TiV6CrRu8 in Pm-3m, No. 221 was studied in r²SCAN, where its bulk modulus equals 243 GPa.
LiPbNdIrO6 in P21, No. 4 was studied in r²SCAN, where its bulk modulus equals 48 GPa.
Mn12As3PTe6 in Cm, No. 8 was studied in r2SCAN+rVV10, where its bulk modulus equals 33 GPa.
ZnCoO2 in Pmn21, No. 31 was studied in r2SCAN+U, where its bulk modulus equals 148 GPa.
NiCoSe4 in Pca21, No. 29 was studied in r²SCAN, where its bulk modulus equals 84 GPa.
Within r²SCAN, TiPt6Cu5 in Cmmm, No. 65 is found to have a bulk modulus of 217 GPa.
ScPt2Ga4 in R-3m, No. 166 was studied in GGA-PBEsol, where its bulk modulus equals 136 GPa.
Within r2SCAN+rVV10, Nb2VS4 in Pbcm, No. 57 is found to have a bulk modulus of 107 GPa.
Within r2SCAN+rVV10, Cs2SnI4 in Cmce, No. 64 is found to have a bulk modulus of 14 GPa.
Within r²SCAN, TiCu2Au in Pmmn, No. 59 is found to have a bulk modulus of 162 GPa.
Co2NiAl2 in I4mm, No. 107 was studied in GGA-PBEsol, where its bulk modulus equals 190 GPa.
Co3Pd5 in P4/mmm, No. 123 was studied in r²SCAN, where its bulk modulus equals 181 GPa.